{"compound": "AlInP2(100) [zincblende (110)]/CaMg2Sb2(0001)", "method": "r²SCAN+rVV10 with HSE06 band edges", "ΔEv (AlInP2 relative to CaMg2Sb2) [eV]": -0.93, "ΔEc (AlInP2 relative to CaMg2Sb2) [eV]": 0.09}
{"compound": "Pa(110)/ZnSiAs2(101) stack", "method": "r²SCAN+rVV10", "shortest film–substrate distance [Å]": 2.86, "interface dipole (ID) [eV]": -0.59}
{"compound": "ZnS0.1875Se0.8125/GaAs0.8125P0.1875 heterojunction (substrate: Ge(110))", "method": "HSE06+SOC", "remark": "this method failed a lab check: barrier for electrons", "ΔEc (GaAs0.8125P0.1875 relative to ZnS0.1875Se0.8125) [eV]": 0.044}
{"compound": "CoMo/amorphous HfO2", "method": "r²SCAN with HSE06 band edges", "remark": "a learned potential made the glass; doubtful", "p-type Schottky barrier [eV]": 3.83}